## Ir(111) with 3.9×10¹⁴ cm⁻² Br adsorbed on the terrace, etch step *IrBr2 + *Br → IrBr3(g) (the Ir is an adatom, and takes Br from the terrace), simulation cell with a 1.02 nm² cross-section parallel to the surface
rev-vdW-DF2//r2SCAN+rVV10 results
remark: not checked against measurements; a structure isn't fully relaxed
E(adsorbed product, lowest form found) − E(reactant state): -0.04 eV

## clean TiN(100), reaction SiMe3(NHSiMe3) → SiMe3* + NHSiMe3* (SiMe3(NHSiMe3) = hexamethyldisilazane), cell footprint 1.16 nm²
r2SCAN+rVV10 results
remark: not checked against measurements
energy of the adsorbed products relative to the separated reactants: -0.81 eV

## Si22C22O33H66 model of organosilicate glass (SiCOH) with a methyl-to-silicon ratio of 1, reaction Si-O + HBr → Si-Br + H-O of one molecule with one Si-O bond, at one 1.64 Å bond picked for a low transition state, with the attacked Si bonded to O at 1.61, O at 1.64, O at 1.64 and C at 1.84 Å, and the leaving O to 2 Si at an angle of 127° to the bond
r2SCAN+rVV10 results
remark: this method missed its lab check on reaction energies; the glass is a bond-switching model
energy of the product minus that of the free molecule plus the empty glass: 0.20 eV

## the reaction NO* → N* + O* on Ru(10-15)
rev-vdW-DF2 results
remark: not checked against measurements
reaction energy for separately adsorbed reactants and products: -2.07 eV